hybrid DFT (HSE06) predicts that triclinic magnesium tungsten oxide MgW<sub>4</sub>O<sub>12</sub> [P1] has a calculated smallest direct gap of 0.63 eV.

r²SCAN+rVV10 predicts that monoclinic Cs<sub>2</sub>Cd<sub>2</sub>Po<sub>2</sub>S [C2/m] has an effective mass of holes in the b direction of 0.27 m_e, a hole effective mass at 7° from the normal to the ab plane of 2.2 m_e and a valence-band hole effective mass at an angle of 7° to a of 3.5 m_e.

DFT (r2SCAN) predicts that hexagonal hafnium gallium nitride Hf<sub>2</sub>GaN [P6<sub>3</sub>/mmc] has a ρλ along the worst axis of 19.1 ×10⁻¹⁶ Ω m².

hybrid DFT (HSE06) predicts that orthorhombic silver bismuth indium sulfide AgBi<sub>2</sub>InS<sub>5</sub> [Cmc2<sub>1</sub>] has a calculated smallest direct gap of 1.90 eV, a calculated band gap with SOC of 1.51 eV and a calculated minimum direct band gap with spin-orbit coupling of 1.56 eV.

DFT (r2SCAN) gives Ca4MgZn [F-43m] a saturation magnetization of 0.005 T and an electron spin polarisation at ε<sub>F</sub> of 5 %.

DFT (r2SCAN) gives cubic HfCo<sub>4</sub>Sn intermetallic [F-43m] a plasma frequency of 2.13 eV, a √⟨v_F²⟩ of 1.49 ×10⁵ m/s, an interconnect figure of merit ρλ of 18.3 ×10⁻¹⁶ Ω m² and a transport spin polarization of -50 %.

DFT (r2SCAN) gives Sc2CoCuC [P4/mmm] a number of electrons in occupied 3d states per Sc atom of 1.9, a band center ε_3d − E<sub>F</sub> of occupied Sc states of -2.27 eV, a number of electrons in occupied 3d states per Co atom of 7.7, a band center ε_3d − E<sub>F</sub> of occupied Co states of -2.34 eV, a number of electrons in occupied 3d states per Cu atom of 9.7 and a band center ε_3d − E<sub>F</sub> of occupied Cu states of -2.96 eV.

DFT (r2SCAN) predicts that trigonal potassium sodium chloride KNa<sub>2</sub>Cl<sub>3</sub> [P-3m1] has a valence-band hole effective mass within the ab plane of 4.8 m_e and an effective mass of holes in the c direction of 3.8 m_e.

DFT (r2SCAN) predicts that monoclinic Y<sub>2</sub>RhSn<sub>2</sub> intermetallic [C2/m] has a volume-normalized absorption cross section of a small nanosphere in water (400–700 nm) of 16 μm²/μm³ and a volume-normalized absorption cross section of a small nanosphere in water (700–1350 nm) of 6.5 μm²/μm³.

DFT (r2SCAN) predicts that monoclinic zirconium telluride Zr<sub>5</sub>Te [C2/m] has a plasma frequency of 3.37 eV, a √⟨v_F²⟩ of 3.33 ×10⁵ m/s, an interconnect figure of merit ρλ of 15.4 ×10⁻¹⁶ Ω m², a lowest Drude plasma frequency of 2.96 eV, a maximum plasma frequency of 3.55 eV and a product of resistivity and electron mean free path along the most favourable axis of 13.4 ×10⁻¹⁶ Ω m².

hybrid DFT (HSE06) predicts that Cs2NaAs7 [P21/c] has a calculated smallest direct gap of 2.16 eV and a calculated band gap with SOC of 2.13 eV.

DFT (r2SCAN) gives tetragonal La<sub>2</sub>MnPd<sub>9</sub> intermetallic [P4/mmm] an E<sub>form</sub> of -0.64 eV per atom.